Simulation summary

PBEsol gives RhIn2 in Fm-3m (remark: without LO-TO splitting) a highest phonon wavenumber at q = 0 (without LO–TO splitting) of 168 cm-1.
PBEsol+D3 gives Cd$_2$MgTe$_3$ in #156 a conduction-band effective mass of 0.10 m_0.
r2SCAN predicts that MgS$_6$Zn$_5$ in #21 (uniaxially strained by -3% along [001]) has a cell length a of 5.495 Å, a unit-cell parameter b of 16.50 Å, a unit cell dimension c of 5.266 Å, a crystal density of 3.782 g/cm³, a ⟨d$_{NN}$⟩ of 2.339 Å and a d$_{min}$(Mg–first shell) of 2.416 Å.
r2SCAN+rVV10 gives C7H7NO2Se4 in P21/c (on the lattice of C7H7NO2S4) a conduction-band effective mass of 2.07 m_0.